compound  system  functional  remark  result
the reaction Rh(CH2CHCHCH2)(Cp)* → Rh(CH2CHCHCH2)* + (Cp)* on Rh(111) precovered with 5.7 NH per nm²  1.57 nm² cell  harmonic transition-state theory on optB88-vdW//rev-vdW-DF2  the same calculation in rev-vdW-DF2 missed its lab check on clean surfaces' barriers; may be too fast, as any rise to the separated fragments isn't counted  log10 of the reactive sticking coefficient at 300 °C, neglecting site blocking by the layer 0.0
exchange reaction AlH(CH3)2(g) + GeH4(g) → AlH2(CH3)(g) + GeH3CH3(g)  -  r2SCAN-D4//ωB97X-D3(BJ)  not checked against measurements  activation enthalpy ΔH‡ at 298 K for the singlet pathway from isolated reactants 98.2 kJ/mol